Computed values

a-In-Ga-O (cation ratio In:Ga = 1:5), Ga atom (bonded to 4 O; to 5 O without the defect; 2.17 Å from the defect) at an O vacancy (charge 0; the missing O was bonded to 3 Ga; nearest metals Ga at 1.7 Å, Ga at 2.2 Å, Ga at 2.2 Å, Ga at 3.4 Å and Ga at 3.5 Å) by HSE06 on r2SCAN geometries (remark: such values missed their lab check; a learned potential made the glass; includes a lasting rearrangement of the glass) -> quadrupole interaction constant C_Q of the ⁷¹Ga nucleus -19.0 MHz
a-In-Ga-O (cation ratio In:Ga = 1:2), Ga atom (bonded to 4 O at 1.79 to 1.93 Å), pristine structure from quench run 6 by HSE06 on r2SCAN geometries (remark: such values missed their lab check; a learned potential made the glass) -> quadrupole interaction constant C_Q of the ⁷¹Ga nucleus 25.3 MHz
amorphous mixed oxide of indium, gallium and zinc in the atomic proportions 1:3:2, Ga atom (bonded to 4 O; 3.44 Å from the defect) at an O vacancy holding one H (charge -1; as H on metal; the missing O was bonded to 2 In, 1 Ga and 1 Zn; nearest metals Ga at 2.1 Å, In at 2.2 Å, Zn at 2.2 Å, In at 2.4 Å and Zn at 3.2 Å) by r2SCAN (remark: such values missed their lab check; a learned potential made the glass; it may ionize in a larger cell; metals trap two of the electrons, and in HSE06 such forms are almost never as stable as charge +1) -> quadrupole interaction constant C_Q of the ⁷¹Ga nucleus 14.3 MHz, EFG tensor asymmetry 0.60
a-In-Ga-O (cation ratio In:Ga = 1:1), Ga atom (bonded to 4 O; 2.66 Å from the defect) at interstitial H (charge -1; as H on metal; nearest metals Ga at 1.6 Å, In at 2.0 Å, Ga at 2.7 Å, In at 2.7 Å and Ga at 3.3 Å) by HSE06 on r2SCAN geometries (remark: such values missed their lab check; a learned potential made the glass; usually not the lowest form at this charge) -> quadrupole interaction constant C_Q of the ⁷¹Ga nucleus 26.1 MHz
a-Ga-Zn-O (cation ratio Ga:Zn = 5:1), Ga atom (bonded to 4 O; to 5 O without the defect; 2.26 Å from the defect) at an O vacancy holding two H (charge +2; as one H on metal and a hydroxyl; the missing O was bonded to 3 Ga; nearest metals Ga at 1.6 Å, Ga at 2.6 Å, Ga at 3.0 Å, Ga at 3.3 Å and Ga at 3.3 Å) by r2SCAN (remark: such values missed their lab check; a learned potential made the glass; the sign means little, as η is near 1) -> quadrupole interaction constant C_Q of the ⁷¹Ga nucleus -23.7 MHz, EFG tensor asymmetry 0.94
amorphous mixed oxide of indium, gallium and zinc in the atomic proportions 1:3:6, Ga atom (bonded to 4 O at 1.81 to 1.83 Å), pristine structure from quench run 8 by r2SCAN (remark: such values missed their lab check; a learned potential made the glass) -> quadrupole interaction constant C_Q of the ⁷¹Ga nucleus -5.0 MHz, EFG tensor asymmetry 0.53
amorphous mixed oxide of indium, gallium and zinc in the atomic proportions 4:2:3, Ga atom (with a share of the trapped electrons; neighbours O at 1.89, 1.93 and 1.94 Å; nearest metal Zn at 2.68 Å; 1.66 Å from the defect) at an O vacancy holding one H (charge -1; as H on metal; the missing O was bonded to 1 In, 1 Ga and 2 Zn; nearest metals Ga at 1.7 Å, Zn at 1.9 Å, Zn at 1.9 Å, In at 2.6 Å and Ga at 3.2 Å) by LAK on r2SCAN geometries (remark: such values missed their lab check; a learned potential made the glass; metals trap two of the electrons, and in HSE06 such forms are almost never as stable as charge +1) -> quadrupole interaction constant C_Q of the ⁷¹Ga nucleus -17.8 MHz, EFG tensor asymmetry 0.56
amorphous mixed oxide of indium, gallium and zinc in the atomic proportions 4:1:1, Ga atom (bonded to 4 O at 1.82 to 1.89 Å), pristine structure from quench run 6 by r2SCAN (remark: such values missed their lab check; a learned potential made the glass) -> quadrupole interaction constant C_Q of the ⁷¹Ga nucleus -11.8 MHz, EFG tensor asymmetry 0.81
a-Ga-Zn-O (cation ratio Ga:Zn = 1:1), Ga atom (bonded to 4 O; 2.43 Å from the defect) at interstitial H (charge -1; as a hydroxyl; nearest metals Ga at 2.4 Å, Ga at 2.6 Å, Zn at 2.7 Å, Ga at 2.8 Å and Ga at 2.8 Å) by LAK on r2SCAN geometries (remark: such values missed their lab check; a learned potential made the glass; metals trap two of the electrons) -> quadrupole interaction constant C_Q of the ⁷¹Ga nucleus 19.9 MHz
am-Ga2O3, Ga atom (bonded to 6 O; 2.61 Å from the defect) at interstitial H (charge -1; as a hydroxyl; nearest metals Ga at 2.5 Å, Ga at 2.6 Å, Ga at 2.9 Å, Ga at 3.2 Å and Ga at 3.2 Å) by LAK on r2SCAN geometries (remark: such values missed their lab check; a learned potential made the glass; it may ionize in a larger cell; metals trap two of the electrons) -> quadrupole interaction constant C_Q of the ⁷¹Ga nucleus -10.4 MHz
amorphous mixed oxide of indium, gallium and zinc in the atomic proportions 1:2:1, Ga atom (bonded to 4 O; 3.65 Å from the defect) at an O vacancy (charge +2; the missing O was bonded to 1 In, 1 Ga and 1 Zn; nearest metals Zn at 2.5 Å, In at 2.8 Å, Ga at 2.9 Å, Ga at 3.2 Å and Zn at 3.3 Å) by r2SCAN (remark: such values missed their lab check; a learned potential made the glass; the sign means little, as η is near 1) -> quadrupole interaction constant C_Q of the ⁷¹Ga nucleus 25.2 MHz, EFG tensor asymmetry 0.92
amorphous mixed oxide of indium, gallium and zinc in the atomic proportions 3:2:1, Ga atom (bonded to 6 O at 1.88 to 2.25 Å), pristine structure from quench run 5 by r2SCAN (remark: such values missed their lab check; a learned potential made the glass) -> quadrupole interaction constant C_Q of the ⁷¹Ga nucleus -14.6 MHz, EFG tensor asymmetry 0.64